DFT results

MGGAC gives Al3BP2As2 in Pmm2 an electron band mass of 0.38 m₀.